Computed values

Q: What does RPBE give for a Br_{Se} center (next to 1 Mg and 3 Zn) in trigonal MgZnSe2 in No. 156 (-0.8% (0001) epitaxial strain, dopant fraction 1/18)?
A: The calculated largest Eg near the Fermi energy is 1.839 eV and the calculated E_gap (HOMO-LUMO) is 0.000 eV.

Task: estimate the DFT (r2SCAN) result for a neutral Cl vacancy in Cu3TeS3Cl in R3m (32-atom cell).
Answer: calculated largest Eg near the Fermi energy 0.712 eV and calculated E_gap (HOMO-LUMO) 0.000 eV

Task: estimate the hybrid DFT (HSE06) result for an As_{S} center in zinc-blende BeS (6.25% As doping).
Answer: calculated largest Eg near the Fermi energy 3.003 eV, calculated E_gap (HOMO-LUMO) 0.000 eV and maximum local spin moment 0.175 μB
Measurements on undoped BeS (F-43m) find a band gap of 5.5 eV.

Task: estimate the HSE06@PBE result for a N_{O} center (2-fold site) in trigonal Li2PbMgP2O8 in No. 147 (12.5% N doping).
Answer: calculated largest Eg near the Fermi energy 2.544 eV, calculated E_gap (HOMO-LUMO) 1.843 eV, net spin magnetic moment per cell 1 μB and maximum local spin moment 0.289 μB